Formula  Case  Theory  Remark  Result
OH overlayer on C54 TiSi$_{2}$(131) (mixed Si/Ti termination, a < b < c)  surface cell area 1.11 nm²  r2SCAN+rVV10//rev-vdW-DF2  not checked against measurements; the surface itself rearranges; at best metastable in rev-vdW-DF2  integral formation energy per adsorbate at 13.6 nm⁻², H$_{2}$O(g)/H$_{2}$(g) references -1.05 eV; integral formation energy per adsorbate at 14.5 nm⁻², H$_{2}$O(g)/H$_{2}$(g) references -1.02 eV; integral formation energy per adsorbate at 15.4 nm⁻², H$_{2}$O(g)/H$_{2}$(g) references -0.91 eV
Si(001)-(2×1):H surface (termination intact outside the sites involved)  gain peak (mostly the symmetric Si-H stretch of SiH2 bonded to Cl and Sn) in the infrared difference spectrum (after less before, reacting groups only, field normal to the surface, 20 cm-1 line width) of the step SiH2Cl2(g) → SiH2Cl* + Cl* (at the two atoms of one dimer (bare Si and bare Sn)), cell area 2.4 nm²  r2SCAN+rVV10  the product may have lower forms  harmonic frequency ω 2209 cm-1